Computed values

[HSE06] inverse spinel Zn2SnO4 in P4122, no. 91, Sr replacing Zn (Sr_{Zn}), on the 4c site with 4 O neighbours at a mean 1.99 Å (remark: this charge state isn't settled): nearest-neighbour Sr–O distance, charge state 0 = 2.25 Å, displacement of Sr from the lattice site in charge state 0 = 0.04 Å
[r²SCAN] MgAl2O4 spinel, Sr replacing Mg (Sr_{Mg}): nearest-neighbour Sr–O distance, charge state +1 = 2.18 Å, displacement of Sr from the lattice site in charge state +1 = 0.12 Å